With rev-vdW-DF2, we obtain for the process Hf(NH)I2(a) → Hf(HI)NI(a) at the Hf/N-terminated HfN(100) surface (remark: this method puts whole depositions too far uphill; the program warned about an electronic state) a reaction energy (each species adsorbed separately) of 2.64 eV.
With HSE06 hybrid DFT, we obtain for a defect pair of F incorporated on the O sublattice and F incorporated on the O sublattice (FO–FO) in quartz (SiO2) in P3221 (charge -1, spin 1/2, about C1 symmetry, nucleus: Si with 3 O at 1.65 to 1.68 Å and 1 Si at 2.35 Å, 2.35 Å from the atom with the most spin) (remark: this charge is never the stable one; the isotropic part lacks core polarization) an isotropic ²⁹Si hyperfine coupling a of -528 MHz and an axial ²⁹Si hyperfine coupling b (A∥ = a + 2b) of -24.3 MHz.
With r2SCAN + Landauer transport, we obtain for S at the Σ11 (332)[1-10] symmetric tilt grain boundary in fcc Cu (interstitial, 0.83 solute atoms per nm²) (remark: this method missed its lab check on pure metals' clean boundaries; may not be converged) a specific resistance added to the clean boundary's of 0.096 fΩ m², a specific resistance of 0.279 fΩ m², a mean electron reflection probability of 23.8 % and a Landauer conductance per area of 0.8544 ×10¹⁵ S/m².
Calculations on the aqueous conversion of [WO(C6H4O2)(OH)2(H2O)] (distorted octahedral, singlet, ligand bound by 2 phenolic O) to [WO(C6H4O2)(OH)2] (square pyramidal, singlet, ligand bound by 2 phenolic O) (balanced by liquid water; ligand, in any protonation state: catecholate) with LC-ωPBE-D3(BJ)/SMD//B3LYP-D4 with no outer waters (remark: not checked against measurements) yield a standard Gibbs energy change at 25 °C of 12.2 kJ/mol.